Calculated properties

Task: estimate the PET-OMat-S (machine-learned potential) result for Ru4BiP (P4mm, tetragonal).
Answer: ΔEf 0.25 eV/atom

Task: estimate the SevenNet-0 (machine-learned potential) result for Sr2IrSnO6 (P4/mmm, tetragonal) (remark: without LO-TO splitting).
Answer: highest-frequency Γ mode without LO–TO splitting 710 cm-1